Computed values

r2SCAN+U+rVV10 predicts that CrOCl in Pmmn, no. 59 has a square root of the a-axis mean-square displacement of Cr at 298 K of 0.062 Å, an rms displacement of Cr along the b axis at 298 K of 0.059 Å, a u_rms of Cr along c at 298 K of 0.088 Å, a square root of the a-axis mean-square displacement of O at 298 K of 0.072 Å, an rms displacement of O along the b axis at 298 K of 0.060 Å and a u_rms of O along c at 298 K of 0.095 Å.